{"formula": "vacant O site near the amorphous SiO2/monolayer MoS2 interface", "case": "layer: amorphous SiO2, distance from interface 2: 3.2 Å, bonded atoms: 2 Si", "xc": "HSE06+D3(BJ)", "remark": "one site in one model", "integrated spin density in charge state 0 [μB]": 0.00, "nearest Si–Si spacing across the vacancy for q = 0 [Å]": 2.40}
{"formula": "S at the O site near the interface of a-Al2O3 on ML MoS2", "case": "layer: amorphous Al2O3, distance from interface 1: 6.6 Å, bonded atoms: 3 Al", "xc": "HSE06+D3(BJ)", "remark": "one site in one model", "integrated spin density in charge state +2 [μB]": 0.00, "S–O bond length, the shortest bond of the S atom, in charge state +2 [Å]": 1.628, "intrinsic atomic orbital charge, S atom, q = +2 [e]": 0.29}
{"formula": "O vacancy with added 2 F near the interface of SiO2 on the polar faces of 4H-SiC", "case": "0.7 Å inside the amorphous SiO2 layer from interface 2, which it forms with the C face ((000-1)) of 4H-SiC", "xc": "HSE", "remark": "one site in one model; its depth differs with its charge", "integrated spin density in charge state -2 [μB]": 0.00}
{"formula": "Nb on Mo's site beside P on S's site in free-standing monolayer 2H-MoS2", "xc": "HSE", "remark": "may be a broken-symmetry spin state; such sites, shapes and spins missed their lab check", "net spin polarization N_↑ − N_↓ in the +1 charge state [μB]": 1, "net spin polarization N_↑ − N_↓ in the 0 charge state [μB]": 0.0}